bare Cu(111), surface Cu atom (bonded to H and 9 Cu, and to Ge of the adsorbate; 0.1 Å above the adsorbate-free surface's top heavy atom) beside reacted GeH4 (split into GeH3 (on Cu) and H (on Cu)), coverage 1.14 per nm²
functional: r²SCAN on r²SCAN+rVV10 geometries
remark: other products may be lower
Bader effective charge of copper in the ground state: 0.07 e
final-state partial charge on Cu from Bader analysis, including the charge of the core hole: 0.58 e

BiNi2Y5 in I4/mcm, DFT-r2SCAN optimised crystal structure
functional: LAK + Boltzmann transport with a constant mean free path
remark: the same calculation in r2SCAN missed its lab check
single-band carrier concentration at 295 K from the absolute value of the mean RH: 3.91 ×10²² cm⁻³
carrier Hall mobility normalised to a mean free path of 1 nm at 295 K: 0.529 cm²/Vs